1. ScV2N2Br in P-6m2, +4.5% uniaxial strain along [1-100]: PET-OMat-S (machine-learned potential) volume 14 Å^3/atom
2. silver chromite (AgCrO2) in R-3m, cell parameters taken from NaCrO2: DFT (r2SCAN) maximum local spin moment 2.894 μ_B
3. Cs3 Fe2 O5 Rb1 in C2/c: PBE+U cell parameter a 7.427 Å, b lattice parameter 18.22 Å, cell length c 7.826 Å, lattice parameter β (conventional cell) 106.1 deg
4. Hg2 S6 Se1 Zn5 in R3m, -2.25% (0001) biaxial strain, out-of-plane dimension fixed: DFT (PBE) energy difference ΔE with respect to the unstrained lattice 10.55 meV/atom, average of the two in-plane principal stresses (tension taken as positive) -3.360 GPa
5. C3 Pb1 Si3 Sn1 in Cm: DFT (PBE) (remark: doubtful: it includes the strain energy of another functional's geometry) ΔHf 0.6 eV atom⁻¹
6. InVCGe in R3m: PET-OMat-S (machine-learned potential) volume 19 Å^3/atom
7. TiMoAl4 in F222: DFT (PBE) electronic density of states near the Fermi level (within about 0.2 eV) 0.941 states/eV per atom, spin polarization near the Fermi level 4.47 %, maximum local spin moment 0.426 μ_B
8. Y2MnNiPb2 in P-4m2: PET-OMat-S (machine-learned potential) elastic stiffness constant C44 22.02 GPa